First-principles data

With r²SCAN, we obtain for RuNi4Hf in F-43m, #216 a formation energy from the elements of -0.27 eV per atom.